DFT results

gaseous CoI(CO) (name: carbonyliodocobalt) was studied in ωB97M-V without VV10//ωB97X-D3(BJ), where its electric dipole moment equals 4.16 D. Within ωB97X-D3(BJ), gaseous MoO(SiCl3)Cl3 is found to have an electric dipole moment of 0.67 D. gaseous Sc(CH3O)Br2 was studied in ωB97X-D3(BJ), where its electric dipole moment equals 3.71 D. gaseous GeH3Br (name: bromogermane) was studied in ωB97M-V without VV10//ωB97X-D3(BJ), where its electric dipole moment equals 1.94 D.